When the band of the antisymmetric Si-H stretch of SiH2 bonded to two Ge (one mode per cell) at the reacting site after the step SiH2(g) → SiH2* (at neighbouring atoms of two dimers in one row (bare Ge and bare Ge)) on clean Si(001)-(2×1) surface (in-plane cell area of 2.4 nm²) is calculated with PBEsol (remark: not checked against measurements; the product may have lower forms), the out-of-plane IR intensity per cell is 28 km/mol. When the band of the bend of OH bonded to Si (the highest in wavenumber of 3 such; one mode per cell) at the reacting site after the step O-H* + SiMe3Cl → O-SiMe3* + HCl on amorphous SiO2 with a surface OH density of 4.1 nm⁻² (in-plane cell area of 1.5 nm²) is calculated with PBEsol (remark: not checked against measurements; one small patch, and a learned potential made the glass; the product may have lower forms), the out-of-plane IR intensity per cell is 13 km/mol.